Simulation summary

compound, symmetry, system, theory, remark, result
zinc-blende InP, F-43m, "Ga on P's site, charge +4, atom: In with 3 P at 2.49 to 2.55 Å and 1 Ga at 3.07 Å, 3.0 Å from the defect", r2SCAN, -, ground-state Bader charge of In 0.76 e; Δq_Bader(In) relative to the pristine bulk -0.08 e
pre-reaction complex of the gas-phase protolysis IrF6 + CH3C(O)OH → Ir(CH3C(O)O)F5 + HF, -, quartet, PW6B95-D3(BJ)//ωB97X-D3(BJ), not checked against measurements; strong spin-orbit coupling is left out, enthalpy at 298 K with respect to the infinitely separated reactants 11.7 kJ mol⁻¹
Rh(hfac)(CO)2 adsorbed on Rh(111) precovered with 4.5 C2H5 per nm², -, "1.57 nm² cell, hfac: hexafluoroacetylacetonate", optB88-vdW//rev-vdW-DF2, the same calculation in rev-vdW-DF2 missed its lab check on clean surfaces, adsorption energy E_ads (negative = bound) -2.40 eV; ΔE_ads relative to the clean surface (positive = weaker adsorption) 1.01 eV
amorphous 2:1:1 indium-gallium-zinc oxide, -, "In atom (bonded to 5 O; to 6 O without the defect; 3.19 Å from the defect) at interstitial H (charge +1; as a hydroxyl; nearest metals Zn at 2.6 Å, In at 2.7 Å, In at 3.0 Å, In at 3.0 Å and In at 3.0 Å)", LAK on r²SCAN geometries, "such values missed their lab check, which had only other elements; a learned potential made the glass; includes a lasting rearrangement of the glass", ¹¹⁵In C_Q 257 MHz
bilayer of GaSe-type GaInTe2 (Te-In-Ga-Te from the bottom) on GaSe-type GaInTe2 (Te-Ga-In-Te from the bottom) sliding from AbbA BaaB to AbbA CbbC stacking, -, "sites lettered from the bottom, anions in capitals", rev-vdW-DF2, not checked against measurements; sensitive to the choice of valence shells, interlayer binding energy (in AbbA CbbC stacking) 15.99 meV/Å²; interlayer slip barrier out of AbbA CbbC stacking 22.58 meV per unit cell; sliding barrier per area (out of AbbA CbbC stacking) 1.475 meV/Å²; E_barrier for interlayer sliding out of AbbA BaaB stacking 19.76 meV per unit cell; peak interlayer shear stress (out of AbbA CbbC stacking) 316 MPa
amorphous 2:1:3 indium-gallium-zinc oxide, -, "O atom (neighbours Zn at 1.93 Å (which has 4 O), Zn at 1.96 Å (5 O), Zn at 1.99 Å (4 O), Zn at 2.06 Å (4 O)), defect-free, quenched sample 5, 1 eV broadening, energy scale calibrated to ZnO's measured peak", r²SCAN with a full core hole, not checked against measurements; a learned potential made the glass, O K-edge XAS peak cross-section (1st of 3 peaks) 1.16 Mb; O K-edge XAS peak cross-section (peak 2 of 3) 1.18 Mb; σ_abs at the 3rd of 3 O K-edge peaks 0.38 Mb
"thermal ALD of TiN on N/Ti-terminated TiN(100) from Ti(CH3)2Cp2, then NH3, then H2", -, "doses: 10 Pa for 2 s then 100 Pa for 10 s then 100 Pa for 10 s, with 5 s purges", a mean-field microkinetic model on RPBE//rev-vdW-DF2 (worse than guessing on published processes), "this model missed its lab check; the model lacks some of a nitride's states, so a lack of growth may be false; the model has no sink for the precursor's carbon, so any that stays limits growth; no growth of TiN; that may be false, as this functional puts deposition too far uphill", net N atom uptake per ALD cycle at 400 °C 0.00 atoms/nm²; net Ti atom uptake per ALD cycle at 400 °C 0.00 atoms/nm²
an N vacancy near the interface of Si3N4 on the polar faces of Al0.25Ga0.75N, -, "2.3 Å into the amorphous Si3N4 from interface 2, the N face, (000-1), of Al0.25Ga0.75N against Si3N4, total charge +2, reaction: H in the N vacancy → the vacancy + H on a nearby anion", r2SCAN, one path at one site in one model; only H's modes are counted; not checked against measurements, "zero-point energy of the transition state minus that of the reactant state, with hydrogen -0.073 eV; zero-point energy correction to the forward activation energy, with deuterium -0.052 eV; zero-point energy correction to the reverse barrier for hydrogen -0.152 eV; zero-point energy correction to the reverse barrier for deuterium -0.107 eV; zero-point energy correction to the reaction energy, with hydrogen 0.078 eV; ΔZPE of reaction for D 0.055 eV"
C at an interstitial site near the interface of nitrided SiO2 on 4H-SiC(11-20), -, "2.3 Å into the 4H-SiC from interface 2, bonded to 1 C + 1 N + 1 Si at charge +2, bonded to 4 Si at charge -1, Fermi level at the VBM of 4H-SiC, against graphite", HISS, one site in one model; the defect moves or rebonds away from this site; not checked against measurements, formation energy of the +1 charge state 3.02 eV; formation energy of the 0 charge state 4.35 eV
clean Ta(110), -, "ordered monolayer of the carboxylic acid C7H6O2 (R-COOH → RCOO* + ½ H2, R = phenyl), 5.21 molecules per nm², 2 per cell", rev-vdW-DF2, "this kind of calculation missed its lab check; a carboxylate has bent over, and binds through its carbon too", "adlayer thickness from the outermost atom of the uncoated surface to that of the adsorbates, disregarding hydrogen 6.0 Å"
HCOOH* → HCO* + OH* on Ru(0001) precovered with 9.8 O atoms/nm², -, 1.02 nm² cell, rev-vdW-DF2, not checked against measurements, reaction energy with each species adsorbed separately 0.52 eV
H-saturated Si(001)-(2×1) surface, -, "reaction GeCl4(g) + H* → GeCl3* + HCl(g) (exchange with a surface group; the two bonds swap partners) at a surface Ge atom next to Ge, 2.36 nm² cell", r²SCAN+rVV10, -, length of the new Ge-Ge bond in the product 2.43 Å
m-HfO2(001) on a-SiO2, -, O atom (bonded to 2 Hf at 1.92 to 2.39 Å and 1 Y at 2.23 Å; bonded to the added Y; 0.8 Å into the monoclinic HfO2 from the interface) at Y on Hf's site (charge -1; 0.9 Å into the monoclinic HfO2 from the interface) in a stack, PBEsol ΔSCF on HSE06 geometries, atoms' shifts narrowly missed their lab check; one small model of the interface, "EB(O 1s, with defect) − EB(O 1s, same atom without defect) -0.44 eV; initial-state term of ΔEB(O 1s) relative to the same atom in the defect-free model -0.37 eV; O 1s chemical shift due to final-state effects, relative to the same atom in the defect-free system -0.07 eV"
reaction Ta(CH3)3Cl2(g) + 35/4 SiH2Cl2(g) → TaSi2(s) + 15/4 SiCl4(g) + 3 SiH3CH3(g) + 2 H2(g) + 9/2 HCl(g), -, -, r²SCAN+rVV10//rev-vdW-DF2, "this method missed its lab check, putting depositions too far uphill", ZPE-uncorrected reaction energy (electronic energies only) 0.28 eV; Gibbs free energy of reaction at 200 °C and 1 bar partial pressure of each gas -1.06 eV; Gibbs free energy of reaction at 300 °C and 1 bar partial pressure of each gas -1.31 eV; Gibbs free energy of reaction at 400 °C and 1 bar partial pressure of each gas -1.56 eV
ZnO, -, "S-N pair (S_O–N_O), charge +2, spin 1/2, about C1 symmetry, nucleus: S with 1 N at 1.67 Å and 3 Zn at 2.33 to 2.38 Å, part of the defect, 1.67 Å from the atom with the most spin", DD-PBE0 on HSE06 geometries, -, CQ(³³S) 31.1 MHz; N↑ − N↓ in the atom's Voronoi cell 0.338 electrons
reaction Mo(C6H6)2* → Mo(cyclo[CCHCHCHCHCH])(C6H6)* + H* on Si-terminated tetragonal MoSi2(112) precovered with 4.8 H per nm², -, 1.65 nm² cell, harmonic transition-state theory on rev-vdW-DF2, "this method missed its lab check on clean surfaces' barriers; the surface itself rearranges; may be too fast, as any rise to the separated fragments isn't counted", log₁₀ of the forward rate constant kf (s⁻¹) at 200 °C 0.8; log₁₀ of the forward rate constant kf (s⁻¹) at 300 °C 2.7; log₁₀ of the forward rate constant kf (s⁻¹) at 400 °C 4.1